Calculated properties

Task: estimate the rev-vdW-DF2 result for atomic N adsorbed on Al/Rh-terminated RhAl(110).
Answer: q_ads (Bader) -1.73 e, change in work function due to adsorption of one adsorbate per 1.01 nm² -0.03 eV and largest harmonic frequency of the adsorbed species 748 cm-1

Task: estimate the PBE0-D3(BJ) result for gaseous LaCp2Ph.
Answer: smallest La-C interatomic distance, central atom to ligand 2.447 angstrom, maximum La-C distance between the central atom and its ligands 2.810 angstrom, partial charge on the central La from IAO population analysis 1.08 e and q(La) of the central atom from Bader analysis 1.85 e